{"formula": "slab model of the antipolar orthorhombic Pbca ZrO2 (010) surface (free-standing, 4 cation layers)", "case": "Miller indices referred to a 10.1 × 5.3 × 5.1 Å cell, clean surface", "xc": "r²SCAN+rVV10", "remark": "not checked against measurements; rough", "singlet-to-triplet excitation energy [eV]": 4.1}
{"formula": "unsupported w-ZnO(10-10) film (P6_3mc, 6 cation layers)", "case": "2×1 cell of area 34 Å², 1 O added to each side in a peroxo configuration", "xc": "r²SCAN+rVV10", "remark": "not checked against measurements; rough", "singlet-to-triplet excitation energy [eV]": 2.2}
{"formula": "freestanding MgO thin film with (110) surfaces and 3 cation layers derived from the Fm-3m rocksalt structure", "case": "zero adsorbate coverage", "xc": "r²SCAN+rVV10", "remark": "not checked against measurements; rough", "singlet-to-triplet excitation energy [eV]": 3.5}
{"formula": "vacuum-separated Hf0.5Zr0.5O2 (101) slab containing 5 cation planes and constructed from the tetragonal structure (space group P42/nmc)", "case": "indexing cell 3.6 × 3.6 × 5.2 Å, alternate-plane Hf/Zr order, adsorbate per face: 4 O as peroxide per 45 Å²", "xc": "r²SCAN+rVV10", "remark": "not checked against measurements; only metastable; rough", "singlet-to-triplet excitation energy [eV]": 3.2}